DFT results

KSr4 [R-3m] | r2SCAN+SOC | calculated energy band gap 0.00 eV
Hf4CN3 [I4/mmm] | AM05 | calculated energy band gap 0.00 eV
Nb2AlC [R-3m], +1.5% biaxial strain parallel to (0001) | HSE06 | calculated energy band gap 0.00 eV [experiment: unstrained Nb2AlC (MAX phase, P63/mmc): band gap = 0 eV (a metal, no gap)]
WV3C4 [Amm2], using the WSi3C4 cell parameters | PBEsol+DMFT | calculated energy band gap 0.00 eV
Ba2SnOS3 [Immm] | DD-PBE0 | calculated energy band gap 1.79 eV
BaTlSb [Cmc2_1] | HSE06 | calculated energy band gap 1.11 eV
Pd3RhCo6 [Amm2] | BEEF-vdW | calculated energy band gap 0.00 eV
Sr4ZrPb3O12 [P-1], +1.6% biaxial strain parallel to (010), zero out-of-plane strain | r²SCAN | calculated energy band gap 1.51 eV
SrAl2H2 [P-3m1] | LDA | calculated energy band gap 0.00 eV
SrAg2GaGe [Imm2], using the SrZn2GaGe cell parameters | r2SCAN-L | calculated energy band gap 0.00 eV
Cd2GeS4 [I-42m] | HSE06 | calculated energy band gap 3.03 eV
SnSiGe2 [Pmn21] | GGA-PBEsol | calculated energy band gap 0.00 eV
KLi2SbS4 [I-42m] | SCAN | calculated energy band gap 2.48 eV
R-niobium pentoxide, under uniaxial strain of -2% in the [010] direction | HSE06 | calculated energy band gap 3.81 eV [experiment: Nb2O5 (phase not stated): band gap = 3.4 eV (n-type)]
VTaGe4 [C2/m], at a pressure of 10 GPa | HSE06 | calculated energy band gap 0.00 eV
HfTeH2 [R3m] | TM | calculated energy band gap 0.41 eV